First-principles data

## HfZrO4 in Pc, C on O's site, on the O site with 2 Hf + 2 Zr neighbours at a mean 2.19 Å, net spin 0 μB at charge +4 and 1 μB at charge +3, in a metastable form at charge +4
HSE06 hybrid DFT results
remark: it has rearranged away from the named sites; such barriers missed their lab check, and real ones can be far lower
Marcus capture barrier (electron capture at charge +4): 0.47 eV

## monoclinic ZrO2 in P21/c, Pt on Zr's site, net spin 1 μB at charge -3 and 0 μB at charge -4, in a metastable form at charge -3
HISS results
remark: it has rearranged away from the named sites; one charge is never the lowest (negative U); the host also self-traps holes; such barriers missed their lab check, and real ones can be far lower
Marcus capture barrier (hole capture at charge -4): 1.51 eV